Computed values

r2SCAN+rVV10 gives BaAgP in Cmcm a mean Bader basin volume (Ba) of 26.8 Å³, a mean Bader basin volume (Ag) of 24.8 Å³ and a mean Bader basin volume (P) of 29.9 Å³.
r2SCAN+U gives U2NpO6 in P-3m1 a mean Bader basin volume (U) of 16.1 Å³, a mean Bader basin volume (Np) of 15.7 Å³ and a mean Bader basin volume (O) of 12.4 Å³.
r²SCAN predicts that Ni2ZrIn in Pmma has a mean Bader basin volume (Ni) of 13.3 Å³, a mean Bader basin volume (Zr) of 15.3 Å³ and a mean Bader basin volume (In) of 22.9 Å³.
r²SCAN gives La<sub>3</sub>Sc<sub>7</sub>Ir<sub>4</sub> in C2/m a mean Bader basin volume (La) of 24.9 Å³, a mean Bader basin volume (Sc) of 14.8 Å³ and a mean Bader basin volume (Ir) of 36.7 Å³.
r²SCAN gives BaCaCuF7 in P21/c a mean Bader basin volume (Ba) of 23.8 Å³, a mean Bader basin volume (Ca) of 11.6 Å³, a mean Bader basin volume (Cu) of 7.0 Å³ and a mean Bader basin volume (F) of 13.9 Å³.
r²SCAN gives ZnTiSb2O6 in P1 a mean Bader basin volume (Zn) of 10.0 Å³, a mean Bader basin volume (Ti) of 7.6 Å³, a mean Bader basin volume (Sb) of 18.7 Å³ and a mean Bader basin volume (O) of 13.5 Å³.
r²SCAN predicts that CrPt<sub>9</sub>Sb<sub>2</sub> in P4/mmm has a mean Bader basin volume (Cr) of 9.9 Å³, a mean Bader basin volume (Pt) of 17.0 Å³ and a mean Bader basin volume (Sb) of 14.9 Å³.
r2SCAN+rVV10 predicts that C<sub>8</sub>H<sub>11</sub>Cl<sub>2</sub>CuN<sub>2</sub> in P-1 has a mean Bader basin volume (N) of 13.5 Å³, a mean Bader basin volume (H) of 5.4 Å³, a mean Bader basin volume (Cu) of 12.6 Å³, a mean Bader basin volume (C) of 9.8 Å³ and a mean Bader basin volume (Cl) of 30.2 Å³.
r²SCAN gives Ca3Cu2Al3 in Pnma a mean Bader basin volume (Ca) of 15.1 Å³, a mean Bader basin volume (Cu) of 28.1 Å³ and a mean Bader basin volume (Al) of 25.0 Å³.
r²SCAN gives FrK<sub>5</sub>F<sub>6</sub> in C2/m a mean Bader basin volume (Fr) of 37.3 Å³, a mean Bader basin volume (K) of 19.9 Å³ and a mean Bader basin volume (F) of 18.4 Å³.
r²SCAN predicts that Yb2CdO2(SO4) in P-1 has a mean Bader basin volume (Yb) of 14.2 Å³, a mean Bader basin volume (Cd) of 25.0 Å³, a mean Bader basin volume (S) of 3.4 Å³ and a mean Bader basin volume (O) of 14.9 Å³.
r²SCAN gives BaCa12 in I4/mmm a mean Bader basin volume (Ba) of 43.0 Å³ and a mean Bader basin volume (Ca) of 39.0 Å³.
r²SCAN gives Li<sub>4</sub>Pd<sub>3</sub>Si in R32 a mean Bader basin volume (Li) of 3.7 Å³, a mean Bader basin volume (Pd) of 29.4 Å³ and a mean Bader basin volume (Si) of 12.9 Å³.
r2SCAN+rVV10 predicts that K<sub>2</sub>Ca<sub>3</sub>I<sub>8</sub> in C2/m has a mean Bader basin volume (K) of 22.9 Å³, a mean Bader basin volume (Ca) of 14.6 Å³ and a mean Bader basin volume (I) of 55.8 Å³.
r²SCAN predicts that TaNb2Sn in P4/mmm has a mean Bader basin volume (Ta) of 18.6 Å³, a mean Bader basin volume (Nb) of 17.2 Å³ and a mean Bader basin volume (Sn) of 22.1 Å³.
r2SCAN+rVV10 gives PtSe<sub>4</sub> in P2<sub>1</sub>/c a mean Bader basin volume (Pt) of 17.9 Å³ and a mean Bader basin volume (Se) of 24.0 Å³.
r2SCAN+rVV10 predicts that C<sub>22</sub>H<sub>32</sub>N<sub>8</sub>O<sub>10</sub>PtS<sub>4</sub> in P-1 has a mean Bader basin volume (N) of 11.8 Å³, a mean Bader basin volume (H) of 4.5 Å³, a mean Bader basin volume (Pt) of 22.9 Å³, a mean Bader basin volume (C) of 8.9 Å³, a mean Bader basin volume (O) of 17.6 Å³ and a mean Bader basin volume (S) of 24.6 Å³.
r2SCAN+rVV10 gives La<sub>3</sub>Y<sub>4</sub>Te<sub>8</sub> in C2/m a mean Bader basin volume (La) of 23.6 Å³, a mean Bader basin volume (Y) of 17.7 Å³ and a mean Bader basin volume (Te) of 44.1 Å³.
r²SCAN predicts that AuHfN in I4/mmm has a mean Bader basin volume (Au) of 23.3 Å³, a mean Bader basin volume (Hf) of 11.7 Å³ and a mean Bader basin volume (N) of 13.6 Å³.
r2SCAN+rVV10 gives Cs2CeCl4F2 in C2/m a mean Bader basin volume (Cs) of 36.6 Å³, a mean Bader basin volume (Ce) of 16.9 Å³, a mean Bader basin volume (Cl) of 33.1 Å³ and a mean Bader basin volume (F) of 18.5 Å³.
r²SCAN gives V<sub>2</sub>WMo<sub>2</sub> in C2/m a mean Bader basin volume (V) of 10.9 Å³, a mean Bader basin volume (W) of 17.9 Å³ and a mean Bader basin volume (Mo) of 16.8 Å³.
r2SCAN+rVV10 predicts that BaMg<sub>2</sub>As<sub>2</sub> in Fddd has a mean Bader basin volume (Ba) of 30.1 Å³, a mean Bader basin volume (Mg) of 6.9 Å³ and a mean Bader basin volume (As) of 45.9 Å³.
r2SCAN+rVV10 predicts that CsKCaBr<sub>4</sub> in I4mm has a mean Bader basin volume (Cs) of 40.0 Å³, a mean Bader basin volume (K) of 25.4 Å³, a mean Bader basin volume (Ca) of 13.0 Å³ and a mean Bader basin volume (Br) of 44.2 Å³.
r2SCAN+rVV10 gives C<sub>15</sub>H<sub>11</sub>N<sub>3</sub>O<sub>6</sub> in P-1 a mean Bader basin volume (C) of 9.6 Å³, a mean Bader basin volume (H) of 4.7 Å³, a mean Bader basin volume (O) of 16.8 Å³ and a mean Bader basin volume (N) of 11.5 Å³.